Calculations on an O atom (bonded to 4 In; 3.78 Å from the defect) at an O vacancy (charge 0; the missing O was bonded to 3 In; nearest metals In at 1.6 Å, In at 1.8 Å, In at 2.3 Å, Ga at 3.6 Å and In at 3.8 Å) in amorphous In-Ga oxide (In:Ga = 3:1) with DFT-r2SCAN (remark: such values missed their lab check; a learned potential made the glass) yield a C_Q (e²qQ/h) of ¹⁷O of 2.43 MHz and an EFG tensor asymmetry of 0.82.